DFT results

aqueous cleavage of the Sn-O bond of Sn(OH)3-OIn(OH)2(H2O) (a cluster model of an oxide of In, Ga, Zn or Sn, such as IGZO or ITO) by F⁻, microsolvated by 3 extra waters, 1 mol/L etchant, metal binds the entering ligand first
functional: r²SCAN-D4/SMD//B3LYP-D4
remark: this method missed its lab check; the metal has fewer neighbors than in many solids, so may react far more easily than its film; the metal may hold too few waters; ωB97M-V's barriers on metals are below measured ones; forms with a further bridge, which can be much lower, were left out
Gibbs energy barrier at 25 °C (largest rise from the reactants or any minimum reached first): 54.4 kJ/mol
log10 of the Eyring rate per bond in s⁻¹ (25 °C, 1 mol/L of etchant): 3.3

α-Al2O3 (R-3c, #167), Al-site Hg, charge +2, spin 1/2, about C1 symmetry, nucleus: Hg with 6 O at 2.00 to 2.18 Å, part of the defect, 2.18 Å from the atom with the most spin
functional: PBEsol on HSE06 geometries
remark: the isotropic part lacks core polarization
isotropic ¹⁹⁹Hg hyperfine coupling a: -488 MHz
axial ¹⁹⁹Hg hyperfine coupling b (A∥ = a + 2b): 105 MHz

uncovered (111) face of copper, adsorbed product of the step NMe2* → MeN=CH2* + H* (earlier: NMe2 is adsorbed alone), 1.14 nm⁻² coverage
functional: r²SCAN on r²SCAN+rVV10 geometries
remark: the product may have lower forms
work function with the adsorbate: 3.59 eV

amorphous oxide of Ga and Zn in the atomic ratio 1:5, O atom (bonded to 1 Ga and 3 Zn; 3.12 Å from the defect) at an O vacancy holding one H (charge +1; as H on metal; the missing O was bonded to 1 Ga and 3 Zn; nearest metals Zn at 1.7 Å, Zn at 2.1 Å, Zn at 2.2 Å, Ga at 3.0 Å and Zn at 3.4 Å)
functional: HSE06 on r²SCAN geometries
remark: such values missed their lab check; a learned potential made the glass; the sign means little, as η is near 1
quadrupole coupling C_Q of ¹⁷O: -0.88 MHz

interstitial N near the interface of SiO2 on Si3N4, 1.2 Å into the amorphous SiO2 from interface 1, bonded to 1 N at charge +3, bonded to 3 Si at charge -3
functional: r2SCAN
remark: one site in one model; includes a wider rearrangement of the stack; the defect moves or rebonds away from this site; not converged with the cell's size; its depth differs with its charge; the same calculation in HSE06 missed its lab check
effective correlation energy U (charge -2): -1.48 eV

α-cristobalite SiO2(101) with a single-silanol surface concentration of 4.9 × 10¹⁴ cm⁻², reaction O-SiH(NMe2)(OH)* + H2O → O-SiH(OH)2* + HNMe2 (co-reactant's ligand exchange; following O-H* + SiH(NMe2)3 → O-SiH(NMe2)2* + HNMe2 and then O-SiH(NMe2)2* + H2O → O-SiH(NMe2)(OH)* + HNMe2; the grafted Si is bonded to one O of the surface), 1.63 nm² surface cell
functional: r²SCAN+rVV10
remark: not checked against measurements; the by-product is still bonded
reaction energy (from the separated reactants to the adsorbed products, before desorption): -0.31 eV
desorption energy of the gaseous product: 0.33 eV

hydroxylated monoclinic HfO2(001) (bridging OH density 7.6 nm⁻²), band of the Mo-O stretch of O bonded to Mo (one mode per cell) at the reacting site before the step O-H* + O-MoO2Cl* → (O)2MoO2* + HCl (earlier: MoO2Cl2 binds at O-H and loses Cl as HCl), 1.1 nm² supercell
functional: rev-vdW-DF2
remark: such values missed their lab check in r2SCAN+rVV10
harmonic wavenumber: 961 cm-1

reaction Ru(Me-amd)2(CO)2* → Ru(Me-amd)(CO)2* + Me-amd* on Ru(10-15) precovered with 10.6 B per nm², 1.69 nm² cell, Me-amd: N,N'-dimethylacetamidinate
functional: harmonic transition-state theory on rev-vdW-DF2
remark: this method missed its lab check on clean surfaces' barriers; the surface itself rearranges; a bond is so stretched that an adsorbate may be little more than its pieces; the search may have missed a lower arrangement of the layer; only an estimate, as no saddle converged; may be too fast, as any rise to the separated fragments isn't counted
log10 of the forward rate constant in s⁻¹ (200 °C): 9.8
log10 of the forward rate constant in s⁻¹ (300 °C): 10.2
log10 of the forward rate constant in s⁻¹ (400 °C): 10.5

AlP (F-43m) with a substitutional beryllium concentration of 1.5×10²¹ cm⁻³ (6.25% of the aluminum sublattice), neutral dopants on a regular lattice, r2SCAN cell of the dopant-free crystal, SOC off
functional: r2SCAN
remark: not checked against measurements
band velocity relative to the undoped band's (corrected for the array's band folding, at the Fermi surface): 1.01
spectral weight kept by the unfolded band (at the Fermi surface): 91 %
share of the band on Be (at the Fermi surface): 2.3 %
share of the band on the replaced atom before doping (at the Fermi surface): 1.1 %

an extra Pd atom in amorphous W2C, relaxed from the largest voids, mean over sites
functional: RPBE on r²SCAN geometries
remark: the same calculation in r2SCAN missed its lab check; a learned potential made the glass; the glass settled further at some sites; single hops understate the barrier to diffusion
barrier of the easiest single hop: 1.92 eV

adsorbate-free θ-phase TaN(0001) with Ta as the top layer, ordered monolayer of the amine C12H27N (R-NH2 → RNH2*, R = dodecyl), molecular coverage 4.48 nm⁻², 1 per periodic cell
functional: BEEF-vdW on rev-vdW-DF2 geometries
remark: not checked against measurements
work function of the uncoated surface: 5.26 eV

Ga2O3 in the amorphous state, Ga atom (bonded to 4 O and 1 H; to 4 O without the defect; 1.85 Å from the defect) at interstitial H (charge -1; as H on metal; nearest metals Ga at 1.6 Å, Ga at 1.8 Å, Ga at 2.8 Å, Ga at 2.8 Å and Ga at 3.0 Å)
functional: LAK on r²SCAN geometries
remark: such values missed their lab check; a learned potential made the glass; usually not the lowest form at this charge; includes a lasting rearrangement of the glass
quadrupole coupling C_Q of ⁷¹Ga: 14.6 MHz

reaction Ir(EtCp)(cod)(g) + 30 HCOOH(g) → Ir(s) + 45 CO(g) + 51/2 H2(g) + 15 H2O(g), cod: 1,5-cyclooctadiene
functional: ωB97M-V with measured sublimation enthalpies
remark: this method missed its lab check
reaction enthalpy at 298 K: 29.45 eV

amorphous In-Ga-Zn-O (In:Ga:Zn = 3:2:1), Ga atom (neighbours O at 1.83, 1.86 and 1.89 Å; H at 1.63 Å; nearest metal Zn at 3.22 Å; 1.63 Å from the defect) at an O vacancy holding one H (charge -1; as H on metal; the missing O was bonded to 1 In, 1 Ga and 1 Zn; nearest metals Zn at 1.9 Å, Ga at 1.9 Å, In at 2.2 Å, Ga at 3.2 Å and In at 3.7 Å)
functional: HSE06 on r²SCAN geometries
remark: such values missed their lab check; a learned potential made the glass; metals trap two of the electrons, and in HSE06 such forms are almost never as stable as charge +1
quadrupole coupling C_Q of ⁷¹Ga: 20.3 MHz
field-gradient asymmetry η: 0.61

Mn at the Σ3(112)[1-10] symmetric tilt GB in fcc Rh, occupying Rh lattice sites, 1.41 solutes per nm²
functional: r2SCAN
remark: the solute's site lies off the boundary plane
shortest Mn-Rh distance: 2.64 Å
Bader charge of the Mn solute: 0.90 e
expansion normal to the boundary, relative to the clean one: 0.00 Å
magnetic moment of the Mn solute: 3.64 μB

ZrI2* + H* → ZrI* + HI* on Al-terminated D0₂₃-ZrAl3(110)
functional: r²SCAN+rVV10//rev-vdW-DF2
remark: this method puts whole depositions too far uphill
reaction energy (each species adsorbed separately): 2.16 eV